{"compound": "reaction Mo(CH3NCH2)(N(CH3)2)3* → Mo(N(CH3)2)3* + CH3NCH2* on Mo/Si-terminated tetragonal MoSi2(110)", "method": "r2SCAN+rVV10//rev-vdW-DF2", "remark": "the same calculation in rev-vdW-DF2 missed its lab check", "activation barrier from the adsorbed reactant [eV]": 1.03}
{"compound": "reaction Al(CH3)2Cl* → Al(CH3)2* + Cl* on Al-terminated γ-TiAl(110) precovered with 4.4 N(CH3)2 per nm²", "system": "1.37 nm² cell", "method": "optB88-vdW//rev-vdW-DF2", "remark": "the same calculation in rev-vdW-DF2 missed its lab check on clean surfaces' barriers; the saddle has no imaginary mode on a rigid slab; the layer rearranges into a higher form than its reference, and a lower one may exist", "activation barrier from the adsorbed reactant [eV]": 0.82, "energy of the transition state relative to the gas-phase reactant [eV]": 0.17}
{"compound": "reaction Ru(EtCp)(dmpd)* → Ru(dmpd)* + (EtCp)* on Ru(10-15) precovered with 1.2 (EtCp) per nm²", "system": "1.69 nm² cell, dmpd: 2,4-dimethylpentadienyl", "method": "RPBE//rev-vdW-DF2", "remark": "the barrier may be far too high, as the path may not begin at the reactant's lowest pose; the saddle is mainly another motion than the bond's breaking", "activation barrier from the adsorbed reactant [eV]": 1.92, "energy of the transition state relative to the gas-phase reactant [eV]": 1.21}
{"compound": "reaction Si3H8* → SiH3SiH2SiH2* + H* on Si-terminated PtSi(011) (axes b < a < c) precovered with 4.4 PF3 per nm²", "system": "1.58 nm² cell", "method": "RPBE//rev-vdW-DF2", "remark": "the layer has a lower arrangement that the search missed; the search may have missed a lower arrangement of the layer; the saddle is mainly another motion than the bond's breaking; the reactant is unbound in this method, so this means little", "activation barrier from the adsorbed reactant [eV]": 0.87}
{"compound": "the reaction Al(CH3CH(CH2)CH3)I* → AlI* + CH3CH(CH2)CH3* on Al-terminated D023-ZrAl3(110)", "method": "rev-vdW-DF2", "remark": "this method missed its lab check", "activation barrier from the adsorbed reactant [eV]": 0.49}
{"compound": "reaction TiCp2(NH)* → TiCp2* + NH* on N/Ti-terminated TiN(100)", "method": "RPBE//rev-vdW-DF2", "activation barrier from the adsorbed reactant [eV]": 2.32}
{"compound": "reaction NiCp(NO)* → Ni(Cp)* + NO* on Ni-terminated δ-Ni2Si(100) (axes b < a < c) precovered with 3.8 Cl per nm²", "system": "1.05 nm² cell", "method": "r2SCAN+rVV10//rev-vdW-DF2", "remark": "the same calculation in rev-vdW-DF2 missed its lab check on clean surfaces' barriers; the layer rearranges into a higher form than its reference, and a lower one may exist; an adsorbate's ring lies on the surface, and has nearly left its metal", "activation barrier from the adsorbed reactant [eV]": 0.63}
{"compound": "reaction RhO(MeCp)* → Rh(MeCp)* + O* on Rh(100)", "method": "r2SCAN+rVV10//rev-vdW-DF2", "remark": "the same calculation in rev-vdW-DF2 missed its lab check; a bond is so stretched that an adsorbate may be little more than its pieces", "activation barrier from the adsorbed reactant [eV]": 0.31}
{"compound": "reaction AlH3(N(CH3)3)* → AlH2(N(CH3)3)* + H* on Mo(110) precovered with 2.9 (CH3)3CN per nm²", "system": "1.75 nm² cell", "method": "RPBE//rev-vdW-DF2", "remark": "it may split as it lands", "activation barrier from the adsorbed reactant [eV]": 0.18}
{"compound": "the reaction SiBr3CH3* → SiBr3* + CH3* on Si-terminated TiSi(210) (axes b < c < a)", "method": "RPBE//rev-vdW-DF2", "remark": "only an estimate, as no saddle converged; the reactant is unbound in this method, so this means little", "activation barrier from the adsorbed reactant [eV]": 1.16}
{"compound": "the reaction Si2Cl6* → SiCl2SiCl3* + Cl* on Si-terminated C54-TiSi2(111) precovered with 8.8 Si per nm²", "system": "1.36 nm² cell", "method": "r2SCAN+rVV10//rev-vdW-DF2", "remark": "the same calculation in rev-vdW-DF2 missed its lab check on clean surfaces' barriers; DFT didn't follow the whole path", "activation barrier from the adsorbed reactant [eV]": 0.55, "reverse activation barrier from the separately adsorbed products [eV]": 1.27, "energy of the transition state relative to the gas-phase reactant [eV]": 0.02, "energy of the transition state less that on the clean surface, both relative to the gas [eV]": -0.04}
{"compound": "the reaction Al(N(CH3)2)(Me-amd)* → Al(N(CH3)2)* + Me-amd* on Al/Ru-terminated RuAl(110)", "system": "Me-amd: N,N'-dimethylacetamidinate", "method": "rev-vdW-DF2", "remark": "this method missed its lab check", "activation barrier from the adsorbed reactant [eV]": 0.60}
{"compound": "elementary step AlH(CH3)2* → Al(CH3)2* + H* on Al3Sc(111) (Al/Sc termination, Br precoverage 8.6 nm⁻²)", "system": "1.16 nm² cell", "method": "optB88-vdW//rev-vdW-DF2", "remark": "the same calculation in rev-vdW-DF2 missed its lab check on clean surfaces' barriers; the saddle has no imaginary mode on a rigid slab", "activation barrier from the adsorbed reactant [eV]": 0.00}
{"compound": "reaction Sc(N(CH3)2)3* → Sc(CH3NCH2)(N(CH3)2)2* + H* on Sc/Si-terminated ScSi(010) (axes c < a < b)", "method": "r2SCAN+rVV10//rev-vdW-DF2", "remark": "the same calculation in rev-vdW-DF2 missed its lab check; the barrier may be too low, as DFT didn't follow the whole path", "activation barrier from the adsorbed reactant [eV]": 0.82, "energy of the transition state relative to the gas-phase reactant [eV]": -3.25}
{"compound": "Ti(CH3)Cl* → TiCl* + CH3* on Al-terminated Al3Ti(110) with 5.7 Al(CH3) nm⁻² preadsorbed", "system": "1.4 nm² cell", "method": "rev-vdW-DF2", "remark": "this method missed its lab check on clean surfaces' barriers; the layer has a lower arrangement that the search missed; the saddle has no imaginary mode on a rigid slab; the search may have missed a lower arrangement of the layer", "activation barrier from the adsorbed reactant [eV]": 0.69, "energy of the transition state less that on the clean surface, both relative to the gas [eV]": -0.18}
{"compound": "SiHCl3* → SiCl3* + H* over Si-terminated NbSi2(10-12) in the presence of 3.9 N(CH3)2 per nm²", "system": "1.53 nm² cell", "method": "rev-vdW-DF2", "remark": "this method missed its lab check on clean surfaces' barriers; the surface itself rearranges; the barrier may be too low, as DFT didn't follow the whole path", "activation barrier from the adsorbed reactant [eV]": 0.89, "energy of the transition state relative to the gas-phase reactant [eV]": 0.49}
{"compound": "BH2OC(CF3)(CHC(CF3)(O))(ads) → BHOC(CF3)(CHC(CF3)(O))(ads) + H(ads) on Cu(111)", "method": "rev-vdW-DF2", "remark": "this method missed its lab check; a lower, chelated state may have been missed", "activation barrier from the adsorbed reactant [eV]": 0.44}
{"compound": "surface reaction SiCl3N(CH3)2(a) → N(CH3)2(a) + SiCl3(a) on ZrSi2(021) terminated by Si (cell with c < a < b)", "method": "rev-vdW-DF2", "remark": "this method missed its lab check; a lower path, on which other bonds change too, may exist; only an estimate, as no saddle converged", "activation barrier from the adsorbed reactant [eV]": 1.36, "energy of the transition state relative to the gas-phase reactant [eV]": 0.68}
{"compound": "fragmentation of adsorbed CHCHCH into C2H2 and CH adspecies on Al-terminated Ni2Al3(10-11)", "method": "rev-vdW-DF2", "remark": "this method missed its lab check; a much lower path may exist", "activation barrier from the adsorbed reactant [eV]": 1.50}
{"compound": "loss of one I from adsorbed SiI3OC(CH3)(CHC(CH3)(O)) to adsorbed SiI2OC(CH3)(CHC(CH3)(O)) plus adsorbed I on Ni/Si-terminated NiSi(010) in the b < a < c setting", "method": "optB88-vdW//rev-vdW-DF2", "remark": "the same calculation in rev-vdW-DF2 missed its lab check; a lower, chelated state may have been missed; the barrier may be too low, as DFT didn't follow the whole path; it probably has a faster way to split", "activation barrier from the adsorbed reactant [eV]": 0.30}
{"compound": "SiFI3* → SiI3* + F* on the Si-terminated Mo5Si3(110) surface", "method": "r2SCAN+rVV10//rev-vdW-DF2", "remark": "the same calculation in rev-vdW-DF2 missed its lab check; the path may rise further; only an estimate, as no saddle converged; further bonds break past the saddle", "activation barrier from the adsorbed reactant [eV]": 0.05, "energy of the transition state relative to the gas-phase reactant [eV]": -0.73}
{"compound": "the reaction Ir(acac)2* → Ir(acac)* + acac* on Ir(100)", "system": "acac: acetylacetonate", "method": "r2SCAN+rVV10//rev-vdW-DF2", "remark": "the same calculation in rev-vdW-DF2 missed its lab check; the barrier may be far too high, as the path may not begin at the reactant's lowest pose", "activation barrier from the adsorbed reactant [eV]": 0.76}
{"compound": "reaction Al(CH3CH(CH2)CH3)3* → Al(CH3CH(CH2)CH3)2* + CH3CH(CH2)CH3* on Al/Ni-terminated NiAl(110) precovered with 1.2 iPr-dad per nm²", "system": "1.64 nm² cell, iPr-dad: 1,4-diisopropyl-1,4-diazabutadiene", "method": "optB88-vdW//rev-vdW-DF2", "remark": "the same calculation in rev-vdW-DF2 missed its lab check on clean surfaces' barriers", "activation barrier from the adsorbed reactant [eV]": 0.33}
{"compound": "*SiCl2I → *SiClI + *Cl on the Si/Ti-terminated Ti5Si3(0001) facet", "method": "RPBE//rev-vdW-DF2", "remark": "the program warned about an electronic state; the barrier may be too low, as DFT didn't follow the whole path", "activation barrier from the adsorbed reactant [eV]": 0.62}